First-principles data

crystal & space group & theory & shear modulus [GPa] & Young's modulus [GPa] \\
\hline
WCoBe & Imma & DFT-r2SCAN & 139 & 350 \\